Within PET-MAD-S 1.6 (machine-learned potential), a Hf dopant on a Ta site (site 1 of 3) in trigonal ordered Ta0.75Nb1.25C (#156) (on 1 of 12 sublattice sites) is found to have an energy of substitution of -0.10 eV.